Crystal & System & Method & Remark & Solute binding energy at the most stable site relative to a substitutional site in bulk RuAl, negative if bound [eV] \\
\hline
Cu substituting for Ru at the Σ9 (221)[1$\bar{1}$0] symmetric tilt grain boundary in CsCl-type RuAl & one solute per 0.80 nm² of boundary area & RPBE & not checked against measurements & -0.18 \\